DFT results

At the HSE06 hybrid DFT level, CuPt5 (Cmmm) shows a lowest zone-center optical phonon frequency (negative if imaginary) of 96.18 1/cm.
According to r2SCAN+rVV10, V2S3Se (Pm) (remark: without LO-TO splitting) has a highest-frequency Γ mode without LO–TO splitting of 402 1/cm.
According to HSE06 hybrid DFT, CuCsTe (P63/mmc) has a theoretical Eg^dir of 1.498 eV.
According to GGA-PBEsol, AgZnSc4Mg4 (Cmmm) (remark: doubtful: it relaxed to a cell whose proportions differ from the given one's by over 8%) has an incompressibility of 54 GPa.
According to PBEsol+DMFT, AlRuMg (Pmmm) has a maximum dynamically screened moment of a d shell in the paramagnetic state of 0.226 μ_B, an instantaneous d-shell moment (maximum over sites) of 1.351 μ_B and a quasi-particle mass in units of the bare band mass of 1.397.
According to OFR2, W (Im-3m) (+2.25% uniaxial strain along [110], other dimensions held) has a theoretical energy gap of 0.0 eV. In experiments on unstrained W (Im-3m), the band gap is 0 eV (a metal, no gap).
According to HSE06+D3(BJ), Ga4Se3S (P63mc) ((0001) plane strained biaxially by -1.2%) has a lowest zone-center optical phonon frequency (negative if imaginary) of 14.88 1/cm.
According to PET-OMat-S (machine-learned potential), Ga3InP2As2 (Pm) has a formation energy of -0.3 eV atom⁻¹.
According to MACE-MPA-0 (machine-learned potential), CdZnRbBO3Cl2 (R3) has a transverse acoustic velocity vT in polycrystalline form of 2.066 km s⁻¹ and a θD from the mean sound velocity of 238.4 K.
According to HSE06 hybrid DFT, TiRu2Al3 (P4/mmm) (remark: without LO-TO splitting) has a highest-frequency Γ mode without LO–TO splitting of 402 1/cm.
According to PET-OMat-S (machine-learned potential), MgCa2PAs (Cmc21) has a cell volume per atom of 25 Å³ per atom.
At the HSE06 hybrid DFT level, PbCaSeO6 (P312) shows an incompressibility of 103 GPa.
According to r2SCAN meta-GGA, Cs2RbBr3 (P-3m1) has a theoretical Eg^dir of 4.866 eV.
According to GGA-PBEsol, Al4InP5 (I-4m2) has a transverse acoustic velocity vT in polycrystalline form of 3.796 km s⁻¹ and a θD from the mean sound velocity of 453.9 K.
According to r2SCAN+D4, AgSr2LiP2 (P-6m2) has a hole effective mass mh* harmonically averaged over directions of 0.172 mₑ.
According to PET-OMAD-S (machine-learned potential), V2NbScP2 (I4mm) has a polycrystalline shear modulus in the Voigt-Reuss-Hill approximation of 77.43 GPa, a VRH Young's modulus of 201.6 GPa, a c11 of 221.9 GPa, a c12 of 181.7 GPa, a c13 of 94.06 GPa and a c33 of 341.4 GPa.
At the DFT-LDA level, AlZnAgSe3 (Cm) shows an average electron effective mass of 0.09 mₑ.
At the r2SCAN meta-GGA level, GaZnHfMg (Pmmm) (lattice fixed to that of MgTiZnGa) shows a mean distance to the closest neighbouring atom of 2.769 Å and an average Hf-site bond length (12 nearest neighbors) of 2.832 Å.
At the r2SCAN meta-GGA level, Co8Mo (I4/mmm) shows a total magnetic moment per atom of 1.5 μB/atom.
At the GGA-PBEsol level, PdZrSi (P-62m) (remark: without LO-TO splitting) shows a highest-frequency Γ mode without LO–TO splitting of 364 1/cm.
At the GGA-PBEsol level, SnFe2Mn (Fm-3m) (remark: not the ground state) shows a ρ_calc of 9.367 g cm⁻³, a mean distance to the closest neighbouring atom of 2.542 Å, a cell length a of 5.871 Å and an average Sn-site bond length (8 nearest neighbors) of 2.542 Å.
According to HSE06 hybrid DFT, AlCdZnNaSe3S (P1) has a formation energy of -1.0 eV atom⁻¹.
According to HSE06 hybrid DFT, LuFCl2 (C2/c) (at 4 gigapascals) has a theoretical energy gap of 6.4 eV.
According to HSE06 hybrid DFT, Au2BaSiTe3Se (P1) (ε_[100] = +1.6%, uniaxial) has a cell length a of 7.141 Å, a lattice parameter b of 7.092 Å, a lattice parameter c of 6.994 Å, a ρ_calc of 6.422 g cm⁻³, a mean distance to the closest neighbouring atom of 2.576 Å and a distance from tellurium to the closest atom in its first coordination shell of 2.527 Å.
According to HSE06 hybrid DFT, Sc3Sb2 (R-3m) (remark: without LO-TO splitting) has a highest-frequency Γ mode without LO–TO splitting of 294 1/cm.
According to r2SCAN meta-GGA, IrHf (Pmma) has a ρ_calc of 17.68 g cm⁻³, a mean distance to the closest neighbouring atom of 2.792 Å, a cell length a of 4.650 Å, a lattice parameter b of 3.047 Å, a lattice parameter c of 4.916 Å and an average Hf-site bond length (12 nearest neighbors) of 2.946 Å.
According to DFT-LDA, Al2Nb (Cmmm) has an electronic density of states near the Fermi level (within about 0.2 eV) of 0.431 states/eV per atom.
At the GGA-PBEsol level, PdAs2 (Pa-3) shows a max. Γ phonon freq. (computed cell) of 259.0 1/cm, a ν_VRH of 0.306, a polycrystalline longitudinal sound velocity of 5.106 km s⁻¹, a transverse acoustic velocity vT in polycrystalline form of 2.699 km s⁻¹ and a θD from the mean sound velocity of 343.6 K.
According to GGA-PBEsol, CdLi2GeS2Te2 (Fmm2) has a formation energy of -0.6 eV atom⁻¹.
According to vdW-DF-cx, Ca6Si2O (Fm-3m) (remark: doubtful: the gap is so narrow that the bands may be inverted) has an average electron effective mass of 0.08 mₑ.
At the SOGGA11 level, Cu2LiSbS4 (I-4) shows a formation energy of -0.3 eV atom⁻¹.
According to GGA-PBEsol, AlGaS2Se (Cm) has a transverse acoustic velocity vT in polycrystalline form of 2.475 km s⁻¹ and a θD from the mean sound velocity of 289.4 K.